rutile-type TiO2, (111) film clamped to the lattice of MoO2, space group C2/c, the ideal rutile cell's axes a ≤ b, single domain at 0 K and fixed strain; r2SCAN+rVV10 with its own Born charges and ε∞ (remark: this method missed its lab check; undoped rutile TiO2 comes out much too soft); static dielectric constant along a 68.3; zero-frequency dielectric constant for E ∥ b 68.3; static relative permittivity along the c axis 142
perovskite modification of TbScO3, stress-free, space group Pnma, pseudocubic axes a ≤ b ≤ c, single domain at 0 K and fixed strain; PBEsol; static dielectric constant along a 24.1; zero-frequency dielectric constant for E ∥ b 24.1; static relative permittivity along the c axis 29.9
perovskite modification of CdHfO3, stress-free, space group R3c, pseudocubic axes a ≤ b ≤ c, single domain at 0 K and fixed strain; LDA (remark: not checked against measurements); static dielectric constant along a 23.7; zero-frequency dielectric constant for E ∥ b 23.7; static relative permittivity along the c axis 23.7
rutile TiO2 with 1 Y for Ti and 1 P for Ti in 8 formula units, lowest arrangement found, stress-free, space group P1, the ideal rutile cell's axes a ≤ b, single domain at 0 K and fixed strain; r2SCAN+rVV10 with its own Born charges and ε∞ (remark: this method missed its lab check; the cell is polar, so this may be a frozen ferroelectric's response; undoped rutile TiO2 comes out much too soft); static dielectric constant along a 42.2; zero-frequency dielectric constant for E ∥ b 48.4; static relative permittivity along the c axis 38.9
CaO (rock salt), stress-free, space group Fm-3m, pseudocubic axes a ≤ b ≤ c, single domain at 0 K and fixed strain; PBEsol (remark: this method missed its lab check); static dielectric constant along a 15.7; zero-frequency dielectric constant for E ∥ b 15.7; static relative permittivity along the c axis 15.7
perovskite modification of CdZrO3, stress-free, space group R3c, pseudocubic axes a ≤ b ≤ c, single domain at 0 K and fixed strain; r2SCAN+rVV10 with PBEsol's Born charges and ε∞ (remark: not checked against measurements); static dielectric constant along a 27.1; zero-frequency dielectric constant for E ∥ b 27.1; static relative permittivity along the c axis 27.1
Ruddlesden-Popper Ca4Hf3O10, stress-free, space group P21/c, the ideal Ruddlesden-Popper cell's axes a ≤ b, single domain at 0 K and fixed strain; LDA (remark: the Ruddlesden-Popper cell can't hold tilts that may lower it); static dielectric constant along a 22.0; zero-frequency dielectric constant for E ∥ b 22.0; static relative permittivity along the c axis 21.0
(110) rs-MgO/rs-BeO SL, 3 and 1 cation planes in turn, stress-free, space group Pm, pseudocubic axes a ≤ b, single domain at 0 K and fixed strain; r2SCAN+rVV10 with its own Born charges and ε∞ (remark: not checked against measurements; r2SCAN+rVV10 misses the rise in permittivity seen in real (Be,Mg)O films); static dielectric constant along a 8.26; zero-frequency dielectric constant for E ∥ b 8.26; static relative permittivity along the c axis 9.77
perovskite modification of CaSnO3, stress-free, space group Pnma, pseudocubic axes a ≤ b ≤ c, single domain at 0 K and fixed strain; r2SCAN+rVV10 with its own Born charges and ε∞; static dielectric constant along a 20.3; zero-frequency dielectric constant for E ∥ b 13.3; static relative permittivity along the c axis 13.3
perovskite modification of BaZrO3, stress-free, space group I4/mcm, pseudocubic axes a ≤ b ≤ c, single domain at 0 K and fixed strain; PBEsol (remark: its symmetry isn't settled); static dielectric constant along a 58.0; zero-frequency dielectric constant for E ∥ b 57.7; static relative permittivity along the c axis 53.6
TiO2 in the anatase structure, (101) film at +1% biaxial strain, space group C2/m, the ideal anatase cell's axes, single domain at 0 K and fixed strain; r2SCAN+rVV10 with its own Born charges and ε∞ (remark: this method missed its lab check); static dielectric constant along a 51.7; zero-frequency dielectric constant for E ∥ b 67.9; static relative permittivity along the c axis 27.0
perovskite modification of SrZrO3, stress-free, space group Pnma, pseudocubic axes a ≤ b ≤ c, single domain at 0 K and fixed strain; r2SCAN+rVV10 with PBEsol's Born charges and ε∞; static dielectric constant along a 35.8; zero-frequency dielectric constant for E ∥ b 33.7; static relative permittivity along the c axis 33.7
Ruddlesden-Popper phase Sr4Ti3O10, stress-free, space group Cmce, the ideal Ruddlesden-Popper cell's axes a ≤ b, single domain at 0 K and fixed strain; LDA (remark: the same calculation in r2SCAN+rVV10 missed its lab check; functionals disagree over twofold along one direction; the soft mode is very sensitive to the pseudopotentials); static dielectric constant along a 205; zero-frequency dielectric constant for E ∥ b 205; static relative permittivity along the c axis 35.5
rutile GeO2, stress-free, space group P42/mnm, the ideal rutile cell's axes a ≤ b, single domain at 0 K and fixed strain; r2SCAN+rVV10 with PBEsol's Born charges and ε∞ (remark: this method missed its lab check); static dielectric constant along a 13.9; zero-frequency dielectric constant for E ∥ b 13.9; static relative permittivity along the c axis 10.6
rutile-type SnO2, stress-free, space group P42/mnm, the ideal rutile cell's axes a ≤ b, single domain at 0 K and fixed strain; r2SCAN+rVV10 with its own Born charges and ε∞ (remark: this method missed its lab check); static dielectric constant along a 13.1; zero-frequency dielectric constant for E ∥ b 13.1; static relative permittivity along the c axis 8.81
Ruddlesden-Popper phase Ba2SnO4, stress-free, space group I4/mmm, the ideal Ruddlesden-Popper cell's axes a ≤ b, single domain at 0 K and fixed strain; r2SCAN+rVV10 with PBEsol's Born charges and ε∞; static dielectric constant along a 19.2; zero-frequency dielectric constant for E ∥ b 19.2; static relative permittivity along the c axis 13.0
perovskite modification of NdAlO3, stress-free, space group R-3c, pseudocubic axes a ≤ b ≤ c, single domain at 0 K and fixed strain; r2SCAN+rVV10 with its own Born charges and ε∞ (remark: functionals give different space groups); static dielectric constant along a 22.4; zero-frequency dielectric constant for E ∥ b 22.5; static relative permittivity along the c axis 22.5
perovskite modification of PbZrO3, stress-free, space group R3c, pseudocubic axes a ≤ b ≤ c, single domain at 0 K and fixed strain; PBEsol (remark: not checked against measurements; the cell is polar, so this may be a frozen ferroelectric's response); static dielectric constant along a 70.7; zero-frequency dielectric constant for E ∥ b 71.1; static relative permittivity along the c axis 71.1
perovskite modification of SrTiO3, (001) film clamped to the lattice of SrVO3, space group I4cm, pseudocubic axes a ≤ b, single domain at 0 K and fixed strain; r2SCAN+rVV10 with its own Born charges and ε∞ (remark: this method missed its lab check; the cell is polar, so this may be a frozen ferroelectric's response; omits the quantum motion that keeps real SrTiO3 non-polar); static dielectric constant along a 98.1; zero-frequency dielectric constant for E ∥ b 98.1; static relative permittivity along the c axis 54.6
Ruddlesden-Popper phase Ca2ZrO4, stress-free, space group Pbca, the ideal Ruddlesden-Popper cell's axes a ≤ b, single domain at 0 K and fixed strain; PBEsol; static dielectric constant along a 24.7; zero-frequency dielectric constant for E ∥ b 24.7; static relative permittivity along the c axis 15.7
perovskite BaTiO3, stress-free, space group R3m, pseudocubic axes a ≤ b ≤ c, single domain at 0 K and fixed strain; r2SCAN+rVV10 with its own Born charges and ε∞ (remark: this method missed its lab check; the cell is polar, so this may be a frozen ferroelectric's response); static dielectric constant along a 47.7; zero-frequency dielectric constant for E ∥ b 47.7; static relative permittivity along the c axis 46.5